Simulation summary

Within r²SCAN, CaPdSn (No. 62) (remark: metallic, and in good metals electrons carry most of the heat) is found to have a bulk modulus divided by modulus of rigidity of 2.80, a longitudinal wave speed cL of 4.09 km s⁻¹, a transverse speed of sound of 2.01 km s⁻¹, a Debye-averaged speed of sound of 2.26 km s⁻¹, a Debye characteristic temperature of 238 K and a minimum phonon thermal conductivity of 0.56 W/(m K).
Within r²SCAN, Y2ScAu (No. 44) is found to have an interband contribution to ε2 at 0.5 eV of 71, an interband contribution to ε2 at 0.75 eV of 47, an interband contribution to ε2 at 1 eV of 30, an interband contribution to ε2 at 1.25 eV of 20, an interband contribution to ε2 at 1.5 eV of 19 and an interband contribution to ε2 at 2 eV of 12.
Within r²SCAN, CuSc2InS4 (No. 63) is found to have an elastic stiffness constant C44 of 27.0 GPa, an elastic stiffness constant C55 of 33.9 GPa and an elastic stiffness constant C66 of 47.0 GPa.
SrCu2Sn2 (No. 139) was studied in r²SCAN, where its interband contribution to ε2 at 3 eV equals 12 and its interband contribution to ε2 at 5 eV equals 6.3.
Mg2MoB6 (No. 191) was studied in r²SCAN, where its atomic volume equals 9.0 Å³ per atom.
Within HSE06, Zr2I3Br3 (P-62m) is found to have a calculated lowest direct bandgap of 1.10 eV, a calculated band gap including spin-orbit coupling of 0.84 eV and a calculated lowest direct bandgap including spin-orbit interaction of 1.08 eV.
Within r²SCAN, Sc3S (No. 63) is found to have an optical reflectivity R at 450 nm of 44 %, an optical reflectivity R at 550 nm of 45 %, an optical reflectivity R at 633 nm of 49 % and an optical reflectivity R at 650 nm of 50 %.
Within r²SCAN, Sc2IrCu (Fm-3m) is found to have a minimum scandium–copper bond distance d_min of 2.79 angstrom and a minimum scandium–iridium bond distance d_min of 2.79 angstrom.
Sc5MnCo6 (No. 71) was studied in r²SCAN, where its μ_Mn equals 3.37 μ_B.
Within r²SCAN, Ba3GaAlSi2 (No. 44) is found to have an absorption cross section per particle volume (C_abs/V) for a small sphere immersed in water, 400 to 700 nm of 12 μm²/μm³ and an absorption cross section per particle volume (C_abs/V) for a small sphere immersed in water, 700 to 1350 nm of 4.7 μm²/μm³.
KPu2Br6 (No. 162) was studied in r2SCAN+U, where its net magnetization equals 1.22 Bohr magnetons per atom.
Within r²SCAN, PdAu2In2 (No. 166) is found to have an atomic volume of 18.4 Å³ per atom.
Within r²SCAN, Y2Pt4Ga3Sn (No. 115) is found to have an Y 4d PDOS at EF (states/eV/Y atom) of 0.59, a Pt 5d PDOS at EF (states/eV/Pt atom) of 0.17, a Ga 4s PDOS at EF (states/eV/Ga atom) of 0.031, a Ga 4p PDOS at EF (states/eV/Ga atom) of 0.29, a Sn 5s PDOS at EF (states/eV/Sn atom) of 0.021 and a Sn 5p PDOS at EF (states/eV/Sn atom) of 0.30.
Within r²SCAN, LaTaGe3 (No. 194) is found to have an elastic stiffness constant C11 of 206 GPa, an elastic stiffness constant C12 of 71.0 GPa, an elastic stiffness constant C13 of 65.8 GPa, an elastic stiffness constant C33 of 190 GPa and an elastic stiffness constant C44 of 72.1 GPa.
Within r²SCAN, BaHf2F10 (No. 15) is found to have an average Bader volume of Ba of 24.5 Å³, an average Bader volume of Hf of 9.6 Å³ and an average Bader volume of F of 15.1 Å³.
Li2YScPd2Sn2 (P-4m2) was studied in r2SCAN shifted to the HSE06 gap, where its real part of the refractive index at 589 nm with the electric field perpendicular to c equals 4.69 and its index of refraction along c at a wavelength of 589 nm equals 4.67.